Computed values

compound; system; theory; remark; result
bare W(110); "reaction Hf(MeCp)2Me(OMe) → C14H19HfO* + H* (by C-H scission; Hf(MeCp)2Me(OMe) = methoxo(methyl)bis(methylcyclopentadienyl)hafnium) at a full inhibitor layer of butylphosphonic acid (bound by BuPO3H2 → PC4H10O3* + ½ H2; 5.4 per nm²), less one molecule per cell,, 1.48 nm² cell, gas at 10 Pa"; transition-state theory on r2SCAN+rVV10; "not checked against measurements; from a constrained structure, not a true saddle; the reference layer relaxed to a lower form; with estimated vibrations"; "log10 of the prefactor of the reaction from the adsorbed state in s⁻¹ (250 °C) 10.7; log10 of the rate constant of the reaction from the adsorbed state in s⁻¹ (250 °C) -29.3"
amorphous InGaZnO4 with a low mass density of 5.53 g cm⁻³; "Ga atom (bonded to 4 O; 3.70 Å from the defect) at interstitial H (charge +1; as a hydroxyl; nearest metals Zn at 2.4 Å, Zn at 2.4 Å, Zn at 2.4 Å, Ga at 2.4 Å and In at 2.7 Å)"; HSE06 on r2SCAN geometries; "such values missed their lab check; a learned potential made the glass"; quadrupole coupling C_Q of ⁷¹Ga 25.5 MHz
reaction CH3C* → CH3* + C* on Si-terminated hexagonal MoSi2(10-11); -; rev-vdW-DF2; not checked against measurements; reaction energy (each species adsorbed separately) -0.08 eV
β-gallium oxide; Ga-site Li paired with Ga-site Li (Li_{Ga}–Li_{Ga}), energetically preferred configuration in each charge state; r2SCAN; "the pair may not be bound; not checked against measurements"; "relaxation volume (charge -3, Fermi level at the valence band top) 5.4 Å³; relaxation volume (charge -3, Fermi level at the conduction band bottom) -16.3 Å³"